Computed values

We ran LDA on C5H5Cl3GaN (P2_1/c) and found that its computed band gap is 3.7 eV.

When Sr4N2FBr (R-3m) is calculated with PET-MAD-S 1.6 (machine-learned potential), the shear modulus (VRH average) is 29.66 GPa, the VRH Young's modulus is 74.34 GPa, the stiffness matrix element C11 is 106.0 GPa, the stiffness matrix element C12 is 29.44 GPa, the stiffness matrix element C13 is 28.02 GPa and the stiffness matrix element C33 is 74.78 GPa.

We ran r2SCANh on NaAcPb2S4 (Cmme) and found that its computed band gap is 2.1 eV.

We ran PBEsol on Ti2Ni4InGa (P4/mmm) and found that its computed band gap is 0.0 eV.

When MgCo2In (P4/mmm) is calculated with PBEsol+SOC, the average DOS within approximately ±0.2 eV of the Fermi level is 0.992 states/eV per atom.

We ran PBEsol on Mg3Sc2O6 (R3m) and found that its V/N is 12 A^3/atom.

When δ′-niobium nitride (under +1.12% shear between [0001] and [1-100]) is calculated with LDA, the average DOS within approximately ±0.2 eV of the Fermi level is 0.211 states/eV per atom and the average Fermi velocity is 4.441 10⁵ m/s.

When C9H7N5 (P-1) (pressure: 1.5 GPa) is calculated with r2SCAN+D3(BJ), the computed band gap is 3.8 eV.